When LiMoOsAl in F-43m is calculated with HSEsol, the calculated energy band gap is 0.00 eV. We ran DFT-HSE06 on a neutral Sc-on-Mn antisite defect in orthorhombic ScMnAl in Imma (36-atom cell) and found that its average DOS within approximately ±0.4 eV of the Fermi level is 0.598 states/eV per atom, its spin polarisation in the vicinity of the Fermi level is -33.29 %, its total spin magnetic moment of the cell is 34.67 μ_B and its highest spin magnetic moment among all atomic sites is 3.749 μ_B. We ran TPSS on L12 TiIr3 in Pm-3m and found that its average DOS within approximately ±0.4 eV of the Fermi level is 0.730 states/eV per atom. When the monoclinic Hf2PtGe2 (010) surface in C2/m (6.1 Å film) is calculated with DFT-PBEsol, the E_vac − EF is 4.52 eV. We ran DFT-PBEsol on a neutral Mn-on-Ga antisite defect in rhombohedral Hf2Mn3Ga in R-3m (24-atom cell) and found that its average DOS within approximately ±0.4 eV of the Fermi level is 1.109 states/eV per atom, its spin polarisation in the vicinity of the Fermi level is 0.88 % and its highest spin magnetic moment among all atomic sites is 0.890 μ_B. We ran vdW-DF on Sr2RhCoSi2 in P-4m2 and found that its average DOS within approximately ±0.4 eV of the Fermi level is 0.558 states/eV per atom. We ran DFT-HSE06 on a neutral Mn-on-Mo antisite defect in cubic TaNbMoMn in F-43m (32-atom cell, from the pure elements) (remark: doubtful: it includes the strain energy of another functional's geometry) and found that its formation energy is 0.81 eV. When the tetragonal SrPt2GaAl (100) surface in I-4m2 (6.3 Å film) is calculated with WC (remark: doubtful: it includes the strain energy of another functional's geometry), the surface formation energy is 1.24 J m-2. When the neutral Ba vacancy (14-fold site) in tetragonal Ba3InSe4Cl in I4/mcm (36-atom cell) is calculated with DFT-PBEsol (remark: doubtful: the moment doesn't fit the electron count, so bands are partly filled on this k-mesh), the total spin magnetic moment of the cell is 0.643 μ_B and the highest spin magnetic moment among all atomic sites is 0.047 μ_B. When the neutral Te vacancy in tetragonal Ba2AgCuTe2F2 in P-4m2 (32-atom cell) is calculated with DFT-HSE06, the calculated largest energy gap near the Fermi level is 1.832 eV and the calculated highest occupied to lowest unoccupied eigenvalue gap is 1.832 eV. When monoclinic Y2Sc2AlN5 in C2/m is calculated with WC (remark: doubtful: it includes the strain energy of another functional's geometry), the enthalpy of formation is -1.95 eV atom⁻¹. When the (001) surface of AgBO2 in C2/c (3.8 Å film) is calculated with HSE12, the electron affinity is 2.72 eV. When monoclinic Au4In3Sb in Cm is calculated with PET-OMat-S (machine-learned potential), the average volume per atom is 22.6 Å^3/atom. We ran DFT-r2SCAN on orthorhombic HfSc2Pt2Ag3 in Amm2 and found that its average volume per atom is 18.9 Å^3/atom. When the cubic MgTiAuAg (110) surface in F-43m (9.1 Å film) is calculated with DFT-PBEsol, the E_vac − EF is 4.15 eV. When a neutral Cr vacancy in CrCu7 in Fm-3m (32-atom cell) is calculated with r2SCAN+rVV10, the average DOS within approximately ±0.4 eV of the Fermi level is 0.345 states/eV per atom, the spin polarisation in the vicinity of the Fermi level is -0.73 %, the total spin magnetic moment of the cell is 12.57 μ_B and the highest spin magnetic moment among all atomic sites is 3.559 μ_B. We ran DFT-HSE06 on orthorhombic Co3Ni5 in Cmmm and found that its average volume per atom is 11.1 Å^3/atom. We ran DFT-PBEsol on cubic TiWMn4 in F-43m and found that its average DOS within approximately ±0.4 eV of the Fermi level is 1.420 states/eV per atom. We ran optPBE-vdW on a Co atom occupying a Ni lattice site (next to 3 Ge) in hexagonal La2Ni2GeSi in P-6m2 (1 in 8) and found that its average DOS within approximately ±0.4 eV of the Fermi level is 0.962 states/eV per atom. When a Hf atom occupying a La lattice site (site 2 of 2) in rhombohedral La6RuIr2Rh in R3 (1 in 18) is calculated with BEEF-vdW (remark: doubtful: it includes the strain energy of another functional's geometry), the substitution energy E_sub is 0.56 eV. When the (11-20) surface of Ga4BAs4Sb in R3m (3.9 Å film) is calculated with DFT-r2SCAN, the valence band maximum below the vacuum level is 5.51 eV. When orthorhombic YTaN2O in Pmc21 is calculated with DFT-PBEsol, the S-wave velocity of the polycrystalline material is 2.917 km/s and the θD from elastic constants is 416.1 K. We ran PBEsol+DMFT on rhombohedral RuAgBi2O6 in R3 and found that its largest persistent d-electron local moment in the paramagnet is 2.280 μ_B and its max. instantaneous d moment is 2.608 μ_B. We ran DFT-PBEsol on tetragonal Cs3TlCd2Ti2O8 in P-4 and found that its maximum zone-centre vibrational frequency of the computational cell is 762.7 cm⁻¹ and its median of the optical transition energies is 6.978 eV.